a-InGaZnO (In:Ga:Zn = 2:1:1), 12 O atoms (those within 4 Å of the defect) at an O vacancy (charge +2; the missing O was bonded to 1 In, 1 Ga and 2 Zn; nearest metals Zn at 1.9 Å, In at 2.4 Å, Zn at 2.8 Å, Ga at 2.8 Å and Ga at 3.6 Å) | r²SCAN (remark: not checked against measurements; a learned potential made the glass; includes a lasting rearrangement of the glass; without the cell's charged background, about 0.2 eV higher per unit of positive charge) | mean O 1s binding energy shift in the initial-state approximation, relative to the same atoms without the defect 0.17 eV
gaseous GeFI3, name: fluorotriiodogermane | B2GP-PLYP-D3(BJ)//ωB97X-D3(BJ) (remark: not checked against measurements) | adiabatic ionization energy 9.43 eV | EA_ad 2.45 eV
anatase (titanium dioxide), (Al(Ti) + V(O)) complex, charge +2, spin 1/2, about C1 symmetry, nucleus: O with 3 Ti at 1.93 to 1.99 Å, 2.71 Å from the atom with the most spin | HSE06 (remark: the defect's images may have set the spin's place) | oxygen-17 hyperfine interaction tensor eigenvalue closest to zero -2.26 MHz | oxygen-17 hyperfine interaction tensor eigenvalue with the middle absolute value -2.43 MHz | ¹⁷O HFC principal value Aii (greatest in magnitude) -22.4 MHz | core correction A1c to the ¹⁷O Fermi-contact hyperfine coupling 5.57 MHz
monoclinic (P21/c) HfO2 with Ba on 3.12% of the cation sites and compensating vacancies on 1.56% of the O sites, clamped to the polar phase's (001) plane at +2% biaxial strain, in its own lowest orientation, one quasi-random Hf31BaO63 cell | r2SCAN+rVV10 (remark: not checked against measurements) | direction-averaged clamped-strain static permittivity 17.5 | clamped static ε⊥ with the long axis and the twofold axis in-plane 19.6 | tr(ε∞)/3 4.54 | ε_min^S (static, smallest principal value) 14.8 | second-largest principal static permittivity at constant strain 18.0 | largest principal static dielectric constant at fixed strain 19.7